Simulation summary

B3LYP-D4/C-PCM with no outer waters gives the monocation [RuBr(H2O)5]⁺ in water solution (singlet with an octahedral ligand arrangement) a maximum harmonic frequency ω_max of 3806 cm-1. B3LYP-D4/C-PCM with no outer waters predicts that aqueous [Sb(C4H4O6)(OH)4]⁻ (octahedral, singlet, ligand bound by 1 alcohol O and 1 carboxyl O, protonated at alcohol O and carboxyl O; ligand, in any protonation state: L-tartrate) has a maximum harmonic frequency ω_max of 3768 cm-1. B3LYP-D4/C-PCM with no outer waters gives aqueous-phase [Ge(C6H5O3)(OH)3(H2O)] (distorted octahedral, singlet, ligand bound by 1 carbonyl O and 1 phenolic O; ligand, in any protonation state: maltolate) a maximum harmonic frequency ω_max of 3832 cm-1. B3LYP-D4/C-PCM with no outer waters predicts that [Cr(C10H12N2O8)]− in water (distorted octahedral, quartet, ligand bound by 2 amine N and 4 carboxyl O; ligand, in any protonation state: ethylenediaminetetraacetate) has a maximum harmonic frequency ω_max of 3148 cm-1. B3LYP-D4/C-PCM with no outer waters gives aqueous [La(C3H3O4)(H2O)8]²⁺ (tricapped trigonal prismatic, singlet, ligand bound by 1 carboxyl O, protonated at carboxyl O; ligand, in any protonation state: malonate) a maximum harmonic frequency ω_max of 3839 cm-1. B3LYP-D4/C-PCM with no outer waters gives aqueous [Co(SO4)2(H2O)4]⁻ (octahedral, singlet, ligand bound by 2 sulfuryl O; ligand, in any protonation state: sulfate) a maximum harmonic frequency ω_max of 3754 cm-1. B3LYP-D4/C-PCM with no outer waters gives [Hg(SO4)(OH)(H2O)2]− in water (distorted seesaw, singlet, ligand bound by 1 sulfuryl O; ligand, in any protonation state: sulfate) a maximum harmonic frequency ω_max of 3815 cm-1. B3LYP-D4/C-PCM with no outer waters predicts that aqueous [Au(C2H4NO2)2]⁺ (square planar, singlet, ligand bound by 2 amine N and 2 carboxyl O; ligand, in any protonation state: glycinate) has a maximum harmonic frequency ω_max of 3508 cm-1. B3LYP-D4/C-PCM with no outer waters predicts that aqueous-phase [Mn(H2PO4)2(H2O)4] (octahedral, sextet, ligand bound by 2 phosphoryl O, protonated at phosphoryl O ×4; ligand, in any protonation state: phosphate) has a maximum harmonic frequency ω_max of 3831 cm-1. B3LYP-D4/C-PCM with no outer waters predicts that aqueous [Co(C9H6NO)(H2O)4]⁺ (octahedral, quartet, ligand bound by 1 phenolic O and 1 ring N; ligand, in any protonation state: 8-hydroxyquinolinate) has a maximum harmonic frequency ω_max of 3831 cm-1. B3LYP-D4/C-PCM with no outer waters gives aqueous [Cr(C2H8NO)(OH)(H2O)4]³⁺ (octahedral, quartet, ligand bound by 1 alcohol OH, protonated at amine N and coordinated alcohol O; ligand, in any protonation state: ethanolamine) a maximum harmonic frequency ω_max of 3803 cm-1. B3LYP-D4/C-PCM with no outer waters predicts that aqueous-phase [Sb(H2PO4)2(OH)(H2O)] (seesaw, singlet, ligand bound by 2 phosphoryl O, protonated at phosphoryl O ×4; ligand, in any protonation state: phosphate) has a maximum harmonic frequency ω_max of 3813 cm-1. B3LYP-D4/C-PCM with no outer waters gives aqueous-phase [Zr(C5HF6O2)(OH)3(H2O)] (distorted octahedral, singlet, ligand bound by 2 carbonyl O; ligand, in any protonation state: hexafluoroacetylacetonate) a maximum harmonic frequency ω_max of 3848 cm-1. B3LYP-D4/C-PCM with no outer waters gives the dication [Mn(C3H4N2)2(H2O)5]²⁺ in water (pentagonal bipyramidal, sextet, ligand bound by 2 ring N, protonated at ring N ×2; ligand, in any protonation state: pyrazole) a maximum harmonic frequency ω_max of 3842 cm-1. B3LYP-D4/C-PCM with no outer waters gives aqueous [Cd(C3H4N2)2(H2O)4]²⁺ (octahedral, singlet, ligand bound by 2 ring N, protonated at ring N ×2; ligand, in any protonation state: pyrazole) a maximum harmonic frequency ω_max of 3833 cm-1. B3LYP-D4/C-PCM with no outer waters predicts that the dication [Ce(C3H6NO2)(H2O)6]²⁺ in water (distorted dodecahedral, doublet, ligand bound by 2 carboxyl O; ligand, in any protonation state: β-alaninate) has a maximum harmonic frequency ω_max of 3838 cm-1.